First-principles data

Formula  Symmetry  Case  Functional  Remark  Result
alpha-Ga<sub>2</sub>O<sub>3</sub>  R-3c, No. 167  molybdenum substitutional on gallium, direction-averaged, q = +3, n<sub>def</sub> = 1e20 cm⁻³, carrier-phonon scattering not included  r2SCAN + T-matrix and Boltzmann transport  this method missed its lab check on dopants that give free carriers; the change in the bonds probably reaches beyond the atoms calculated  LTC at 300 K with the defect modelled solely by its mass difference ΔM 16.1 W m-1 K-1
the gas-phase dissociation HOBr⁻ (in loosely held pieces) → OH + Br⁻  -  -  ωB97M-V//ωB97X-D3(BJ)  not checked against measurements  dissociation energy at 0 K 0.66 eV
gaseous HfOI2  -  name: diiodooxohafnium  ωB97M-V//ωB97X-D3(BJ)  -  energy change on structural relaxation of the cation after vertical ionization -0.69 eV; E(anion//anion) − E(anion//neutral) -0.13 eV
aqueous [AuCl<sub>2</sub>(H<sub>2</sub>O)<sub>2</sub>]⁺/[AuCl<sub>2</sub>]⁻ redox couple (2 e⁻, 2 H<sub>2</sub>O released on reduction)  -  -  DLPNO-CCSD(T)/CBS//B3LYP-D4 plus ωB97M-V/SMD solvation with no outer waters and a literature proton hydration energy  the same calculation in ωB97M-V/SMD missed its lab check; the method's mean absolute error on like measurements is 0.29 V  standard reduction potential vs. SHE 1.70 V
slab model of the tetragonal HfO<sub>2</sub> (001) surface (P42/nmc, free-standing, 2 cation layers)  -  indices based on a 3.6 × 3.6 × 5.2 Å unit cell, bare surfaces, symmetry preserved  PBEsol on r2SCAN+rVV10 geometries  not checked against measurements; keeps its phase only while its symmetry is held  E<sub>surf</sub> (mean of both faces) 1.3 J/m^2; relative energy with the bulk monoclinic (P21/c) phase set to zero 1187.9 meV per cation; magnitude of the vacuum-level step across the film 0.00 eV
adsorbate-free β-Si<sub>3</sub>N<sub>4</sub>(0001)  -  Cl atom (bonded to Si of the surface) of reacted HCl (split into Cl (on Si) and H (on N)), surface concentration Γ = 0.67 nm⁻²  r2SCAN ΔSCF on r2SCAN+rVV10 geometries  not checked against measurements; the surface is metastable, as it has a lower form; other products may be lower  Cl 2p3/2 binding energy shift relative to Cl bonded to H in gas-phase HCl -2.46 eV; initial-state contribution to the Cl 2p3/2 core-level shift relative to Cl bonded to H in gas-phase HCl -0.20 eV; screening term in ΔE<sub>B</sub>(Cl 2p3/2) relative to H-bound Cl in HCl(g) -2.26 eV
aqueous-phase H<sub>2</sub>SO<sub>5</sub> oxidation of the Si(SiH<sub>3</sub>)F<sub>2</sub>-SiH<sub>3</sub> cluster model of Si at its Si-Si bond  -  3 additional explicit water molecules, 1 M preassociated etchant, stepwise oxidation  LC-ωPBE-D3(BJ)/SMD//B3LYP-D4  this method missed its lab check  Gibbs free energy of the intermediate (adduct) relative to the separated reactants at 25 °C 60.7 kJ/mol; Gibbs free energy of TS2 (Si–O formation, Si–Si and O–O cleavage, H transfer) relative to the separated reactants at 25 °C 89.6 kJ/mol; product-complex free energy at 25 °C, referenced to the free reactants -522.6 kJ/mol
a-InGaZnO<sub>4</sub> slab with 6.9 surface OH per nm²  -  bis(ethylcyclopentadienyl)ruthenium adsorbed on a full inhibitor layer of butanethiol (bound by BuSH + OH* → C4H9S* + H2O; 5.2 per nm²), A = 1.16 nm², P = 10 Pa  transition-state theory on HSE06-D3(BJ)//r2SCAN+rVV10  not checked against measurements; one patch of a glass that a learned potential made; the slab has a lower form; with estimated vibrations  log10 of the equilibrium fractional coverage of the molecular (non-dissociated) precursor state at 250 °C, ignoring its reactions -8.3
hydroxylated α-Al2O3(0001), with 15.3 bridging OH per nm²  -  C atom (in CH3AlCl; bonded to 3 H and Al) of the adsorbed product of the step O-H* + AlMe2Cl → O-AlMeCl* + CH4, coverage 0.73 per nm²  HSE06 ΔSCF on r2SCAN+rVV10 geometries  its lab check passed, but had no case like this; the product may have lower forms  C 1s binding energy (referenced to the vacuum level of the adsorbate-free surface, calibrated to one measured line) 287.23 eV
reaction Rh(CH2CHCH2)(CO)2(g) + 17/2 O3(g) → Rh(s) + 3 CO2(g) + 2 CO(g) + 17/2 O2(g) + 5/2 H2O(g)  -  -  RPBE//rev-vdW-DF2  this method missed its lab check, putting depositions too far uphill  reaction energy (electronic) -28.87 eV; Δ<sub>r</sub>G at 200 °C, p<sub>i</sub> = 1 bar for every gas -33.12 eV; Δ<sub>r</sub>G at 300 °C, p<sub>i</sub> = 1 bar for every gas -34.02 eV; Δ<sub>r</sub>G at 400 °C, p<sub>i</sub> = 1 bar for every gas -34.90 eV
2H-AlN  -  calcium substitutional on aluminum, total spin moment of 2 μB in the +1 charge state and 1 μB in the 0 charge state  DD-r2SCAN  such values missed their lab check  relaxation energy in charge state +1, from the equilibrium geometry of charge state 0 0.82 eV; Huang–Rhys factor for lattice relaxation after the charge-state change 0 → +1, evaluated in charge state +1 14; ħω_eff, charge state q = +1, along the +1/0 configuration coordinate 49 meV; relaxation energy in charge state 0, from the equilibrium geometry of charge state +1 0.86 eV; Huang–Rhys factor for lattice relaxation after the charge-state change +1 → 0, evaluated in charge state 0 14; ħω_eff, charge state q = 0, along the +1/0 configuration coordinate 53 meV
gas-phase ion-pair formation e⁻ + Hf(iPr)Cl3 → Hf(iPr)Cl2⁺ (rearranged) + Cl⁻ + e⁻  -  -  PBE0-D3(BJ)//ωB97X-D3(BJ)  not checked against measurements  reaction threshold energy from thermochemistry at 0 K 8.43 eV
tetragonal Hf<sub>0.5</sub>Zr<sub>0.5</sub>O<sub>2</sub> in P42/nmc with V at 12.5% of the cation sites and cation vacancies at 3.12% of the cation sites for charge neutrality  -  stress-free, Zr<sub>14</sub>Hf<sub>13</sub>V<sub>4</sub>O<sub>64</sub> SQS supercell, one configuration  DFT-LDA  not checked against measurements; the tetragonal cell is distorted, and is tetragonal only on average  tr(ε<sub>∞</sub>)/3 5.61
Rh single atom on pristine 1T-phase ZrS<sub>2</sub> monolayer, free-standing  -  -  rev-vdW-DF2 on r2SCAN+rVV10 geometries  the same calculation in r2SCAN+rVV10 missed its lab check; may not be converged  E<sub>TS</sub> (through-sheet penetration, free atom = 0) -2.84 eV
orthorhombic Ca<sub>3</sub>Ga<sub>5</sub>  Cmcm, No. 63  relaxed using the r2SCAN functional, a the shortest axis and c the longest  HSE06 + Boltzmann transport with a constant mean free path  not checked against measurements  three-axis average of the transverse orbital MR at a field-mean free path product of 100 T nm 1.8 %; three-axis average of the transverse orbital MR at a field-mean free path product of 1000 T nm 59 %; three-axis-averaged longitudinal orbital magnetoresistance at Bλ = 100 T·nm 0.67 %; three-axis-averaged longitudinal orbital magnetoresistance at Bλ = 1000 T·nm 12 %
wurtzite ZnO  P6<sub>3</sub>mc, No. 186  vacancy on the oxygen sublattice, charge 0, atom: Zn with 3 O at 2.00 Å, 1.7 Å from the defect  r²SCAN  the vacancy's electrons may be shared out unevenly  Zn Bader charge q (ground state) 0.95 e; change in Zn Bader charge relative to the perfect crystal -0.32 e
wurtzite Al0.83Sc0.17N with Gd on 8.33% of the cation sites  -  stress-free, one quasi-random Al36Sc8Gd4N48 cell  r2SCAN+rVV10  -  ε<sub>11</sub>^S (static, ⊥ c) 9.39; ε<sub>33</sub>^S (static) 12.19
the Al vacancy on Al/Ru-terminated Os2Al3-type Ru2Al3(110)  -  ideal cut  RPBE  not checked against measurements; its lowest form is Ru vacancy plus Ru on Al's site; this ideal face wouldn't be stable in equilibrium; uses lower magnetic states in which it wasn't relaxed  effective formation energy E<sub>f</sub>,eff at T = 300 °C, referenced to the stoichiometric bulk 1.58 eV
a-Ta<sub>2</sub>O<sub>5</sub> slab with 4.7 surface OH per nm²  -  reaction O-H* + HfCl4 → O-HfCl3* + HCl at a full inhibitor layer of butanethiol (bound by BuSH + OH* → C4H9S* + H2O; 3.1 per nm²), less one molecule per cell,, 1.27 nm² of surface per supercell  ωB97M-V//r2SCAN+rVV10  not checked against measurements; an unconfirmed saddle; one patch of a glass that a learned potential made; the slab has a lower form  transition-state energy referenced to the reactants at infinite separation -1.06 eV; energy barrier with respect to the adsorbed state 0.88 eV; change in transition-state energy on inhibition, inhibited minus uninhibited, most favourable site on each surface 0.32 eV
H interstitial in 1:3:2 (In:Ga:Zn) amorphous In-Ga-Zn oxide  -  mean over O sites coordinated by 1 In and 2 Ga  r²SCAN  a learned potential made the glass; not checked against measurements  energy offset from the mean O site, q = +1 0.12 eV
cubic CoSi<sub>2</sub>  Fm-3m, No. 225  isolated 1.24 nm thick (100) slab, 9 atomic planes, Si termination on each side, ordered F adsorption on the top surface at 7.1 atoms nm⁻², [001] transport at 300 K  RPBE on rescaled r2SCAN geometries  not checked against measurements  conductance per unit width in the ballistic limit (Fermi energy shifted by -0.2 eV) 12.8 G₀/nm; conductance per unit width in the ballistic limit (Fermi energy shifted by -0.1 eV) 12.5 G₀/nm; conductance per unit width in the ballistic limit (Fermi energy shifted by +0.1 eV) 11.7 G₀/nm; conductance per unit width in the ballistic limit (Fermi energy shifted by +0.2 eV) 10.6 G₀/nm
pair of neutral Li and Mn atoms in vacuum  -  collision: head-on, energy: CM frame, electronic state: lowest found  scalar-relativistic MP2  not checked against measurements  apsis of the collision at 3000 eV 0.1468 Å
rutile MgF2  P42/mnm  Fe on Mg's site  r2SCAN with HSE06 band edges  less sure for a partly filled d or f shell; a charge may not be stable; an unsure finite-size correction; the carriers may be the host's own; the host's gap may be too narrow; this method missed its lab check  (+2/+1) CTL above the VBM 0.00 eV; (+2/+1) CTL below the CBM 9.46 eV
hydroxylated α-cristobalite SiO<sub>2</sub>(101) with 4.9 single silanols per nm²  -  reaction O-SiMe2(NMe2)* + NH2 → O-SiMe(NMe2)(CH2)* + NH3 (hydrogen abstraction by a radical; following O-H* + SiMe2(NMe2)2 → O-SiMe2(NMe2)* + HNMe2; the grafted Si is bonded to one O of the surface), slab model with a 1.63 nm² lateral cell  ωB97M-V//r2SCAN+rVV10 with a CCSD(T) cluster correction  not checked against measurements  ΔE<sub>ads</sub> before reaction (negative if bound) -0.21 eV; reaction energy ΔE, separated reactants → separated products -0.27 eV; ΔE<sub>rxn</sub> from the separated reactants to the adsorbed products, prior to desorption -0.39 eV; desorption energy of the gaseous product 0.13 eV